Simulation summary

compound & space group & functional & calculated band gap indirectness (E_dir − E_g) from the optimally tuned hybrid [eV] \\
\hline
Cs2HgPdBr6 & I4/mmm & an optimally tuned hybrid (PBE-based, with a spin-orbit correction) & 0.19 \\
ordered CsBr1.5Cl1.5 & P2_1/m & an optimally tuned hybrid (PBE-based, with a spin-orbit correction) & 0.02 \\
beta-TeO2 & Pbca & an optimally tuned hybrid (PBE-based, with a spin-orbit correction) & 0.00 \\